First-principles data

| Formula | System | Method | Remark | Quadrupole coupling C_Q of ¹⁷O [MHz] | Field-gradient asymmetry η |
|---|---|---|---|---|---|
| InGaZnO4 (amorphous, quench rate = 3 K/ps) | O atom (bonded to 3 In and 1 Ga; 3.23 Å from the defect) at an O vacancy (charge 0; the missing O was bonded to 2 In and 1 Ga; nearest metals Ga at 1.6 Å, In at 1.8 Å, In at 2.4 Å, Ga at 3.3 Å and Zn at 3.4 Å) | DFT-r2SCAN | such values missed their lab check; a learned potential made the glass | 4.20 | 0.38 |